{"compound": "AlScN2", "space_group": "R-3m", "system": "(0001) biaxial strain, ε_∥ = +1.6%, ε_⊥ = 0", "method": "DFT (PBEsol)", "average nearest-neighbour interatomic distance [Å]": 2.135, "distance from scandium to the closest atom in its first coordination shell [Å]": 2.213, "longest Sc–neighbour distance in the first coordination sphere [Å]": 2.213}
{"compound": "face-centered cubic iridium", "system": "+3.6% shear deformation between [001] and [110]", "method": "DFT (PBEsol)", "average nearest-neighbour interatomic distance [Å]": 2.674, "distance from iridium to the closest atom in its first coordination shell [Å]": 2.674, "longest Ir–neighbour distance in the first coordination sphere [Å]": 2.743}
{"compound": "Pd2La", "space_group": "P6/mmm", "system": "in the LaCu2 lattice", "method": "r2SCAN meta-GGA", "average nearest-neighbour interatomic distance [Å]": 2.704, "average distance from the Pd site to its 3 nearest neighbors [Å]": 2.484}
{"compound": "Ti2ZrWN2", "space_group": "Amm2", "system": "in the HfZrTi2N2 lattice", "method": "r2SCAN meta-GGA", "average nearest-neighbour interatomic distance [Å]": 2.118, "average distance from the W site to its 3 nearest neighbors [Å]": 2.166}
{"compound": "CuRuMo2", "space_group": "P4mm", "system": "in the Ti2RuCu lattice", "method": "r2SCAN meta-GGA", "average nearest-neighbour interatomic distance [Å]": 2.635, "average distance from the Mo site to its 14 nearest neighbors [Å]": 2.849}
{"compound": "Ir2Ca", "space_group": "Fd-3m", "system": "in the SrIr2 lattice", "method": "r2SCAN meta-GGA", "average nearest-neighbour interatomic distance [Å]": 2.878, "average distance from the Ca site to its 16 nearest neighbors [Å]": 3.226}
{"compound": "PtS", "space_group": "P42/mmc", "system": "+1% uniaxial strain along [001], other dimensions held", "method": "DFT (PBEsol)", "average nearest-neighbour interatomic distance [Å]": 2.315, "distance from sulfur to the closest atom in its first coordination shell [Å]": 2.315, "longest S–neighbour distance in the first coordination sphere [Å]": 2.315}
{"compound": "AlP (aluminium phosphide)", "space_group": "F-43m", "system": "in the AlAs lattice", "method": "DFT (PBEsol)", "average nearest-neighbour interatomic distance [Å]": 2.460, "average distance from the P site to its 4 nearest neighbors [Å]": 2.460}
{"compound": "rock-salt SrO", "space_group": "Fm-3m", "system": "+2.25% biaxial strain in the (001) plane, other dimensions held", "method": "DFT (PBEsol)", "average nearest-neighbour interatomic distance [Å]": 2.561, "distance from oxygen to the closest atom in its first coordination shell [Å]": 2.561, "longest O–neighbour distance in the first coordination sphere [Å]": 2.619}
{"compound": "hexagonal Li3P", "space_group": "P63/mmc", "system": "+2% biaxial strain in the (11-20) plane, other dimensions held", "method": "DFT (PBEsol)", "remark": "doubtful", "average nearest-neighbour interatomic distance [Å]": 2.490, "distance from lithium to the closest atom in its first coordination shell [Å]": 2.440, "longest Li–neighbour distance in the first coordination sphere [Å]": 2.801}
{"compound": "fluorite-type mercury(II) fluoride", "system": "uniaxial [111] strain of -2.4%, laterally clamped", "method": "r2SCAN meta-GGA", "average nearest-neighbour interatomic distance [Å]": 2.359, "distance from fluorine to the closest atom in its first coordination shell [Å]": 2.359, "longest F–neighbour distance in the first coordination sphere [Å]": 2.399}
{"compound": "hexagonal zinc telluride", "space_group": "P63mc", "system": "uniaxial [0001] strain of +2.4%, laterally clamped", "method": "DFT (PBEsol)", "average nearest-neighbour interatomic distance [Å]": 2.636, "distance from zinc to the closest atom in its first coordination shell [Å]": 2.636, "longest Zn–neighbour distance in the first coordination sphere [Å]": 2.664}
{"compound": "Rb2SiF6 (rubidium fluorosilicate)", "space_group": "Fm-3m", "system": "in the K2SiF6 lattice", "method": "r2SCAN meta-GGA", "average nearest-neighbour interatomic distance [Å]": 1.953, "average distance from the Rb site to its 12 nearest neighbors [Å]": 2.851}
{"compound": "AlIn3P4", "space_group": "P3m1", "system": "in the Ga3AlP4 lattice", "method": "DFT (PBEsol)", "average nearest-neighbour interatomic distance [Å]": 2.338, "average distance from the In site to its 4 nearest neighbors [Å]": 2.387}
{"compound": "rhombohedral germanium monotelluride", "system": "(0001) biaxial strain, ε_∥ = +2%, ε_⊥ = 0", "method": "r2SCAN meta-GGA", "average nearest-neighbour interatomic distance [Å]": 2.843, "distance from tellurium to the closest atom in its first coordination shell [Å]": 2.843, "longest Te–neighbour distance in the first coordination sphere [Å]": 3.348}
{"compound": "MgPb2S2Se", "space_group": "P-3m1", "system": "in the Pb2CdS2Se lattice", "method": "DFT (PBEsol)", "average nearest-neighbour interatomic distance [Å]": 2.858, "average distance from the Mg site to its 6 nearest neighbors [Å]": 2.725}